Computed values

Ca2ClGe2Hf2O9 (P1, triclinic), distant dopant pair; HSE; calculated widest gap near the Fermi level: 3.228 eV; calculated gap between filled and empty levels: 3.228 eV
AgMo3 (Cmmm, orthorhombic); r²SCAN+rVV10; volume: 15.8 Å³ per atom
ScNb2B4 (Immm), (010) surface, 5.0 Å film; HSE; work function: 4.29 eV
ordered Ta0.875Nb0.125C (R-3m, rhombohedral), Cl atom occupying a C lattice site (Cl_C) (site 1 of 4), 12.5% Cl-doped; r²SCAN+SOC; density of states within about 0.4 eV of the Fermi level: 0.292 states/eV per atom
ordered Ba0.5Sr1.5Zn (C2/m, monoclinic), (110)-oriented surface, d_slab = 4.3 Å; HSEsol; calculated band gap: 0.00 eV
CO5Ti4 (C2/m, monoclinic), (100)-oriented surface, d_slab = 6.1 Å; r²SCAN (remark: doubtful); density of states within about 0.2 eV of the Fermi level: 0.385 states/eV per atom
GaZnZr4 (P4/mcc, tetragonal), neutral vacancy on the Zr sublattice (V_Zr), periodic cell with 24 atoms; r²SCAN; mean outward shift of the defect site's first shell of neighbours: -0.047 Å; largest shift of a host atom: 0.976 Å
CGe4Si5 (Cm, monoclinic), In atom occupying a Si lattice site (In_Si) (site 4 of 5), 1-in-20 replacement; GFN1-xTB (tight binding); density of states within about 0.4 eV of the Fermi level: 0.172 states/eV per atom
Cd3MgO6Sn2 (Pm, monoclinic), neutral vacancy on the Sn sublattice (V_Sn) (site 1 of 2), 24-atom host supercell, chemical potentials taken from the elemental phases; r²SCAN (remark: doubtful: it includes the strain energy of another functional's geometry); defect formation energy: 3.47 eV
AlBIn2Sb4 (Cm, monoclinic); GGA-PBEsol; density of states within about 0.2 eV of the Fermi level: 0.079 states/eV per atom; shear modulus (Hill average): 26.24 GPa; Young's modulus (Hill average): 67.46 GPa; Poisson's ratio (Hill average): 0.285; Vickers hardness (empirical estimate): 3.963 GPa; longitudinal speed of sound in a polycrystal: 3.993 km/s
C2CuNZr4 (R-3m, rhombohedral), (11-20)-oriented surface, d_slab = 4.9 Å; HISS; calculated band gap: 0.00 eV
Mg3PtPd, (001) film, about 9 Å thick ({110} on the underlying tetragonal axes), with Zn for the outermost Mg; HSE; calculated band gap: 0.00 eV
YRh2Zn2 (P4/mbm), (100) surface, 10.8 Å film; HISS; density of states within about 0.2 eV of the Fermi level: 0.341 states/eV per atom
Ir3NiZr2 (R-3m, rhombohedral); r²SCAN+rVV10; density of states within about 0.4 eV of the Fermi level: 0.928 states/eV per atom
GaO3V (P63/mmc, hexagonal), (10-10)-oriented surface, d_slab = 5.5 Å; HSE (remark: doubtful); electron affinity: 3.51 eV
SrLa2SnO6 (R-3); HSE; calculated widest gap near the Fermi level: 5.346 eV; calculated gap between filled and empty levels: 5.346 eV